| Formula | Space group | Method | Spin magnetic moment of Eu [μB] |
|---|---|---|---|
| monoclinic K2EuGeSe5 | P2_1/c | r2SCAN0 | 6.95 |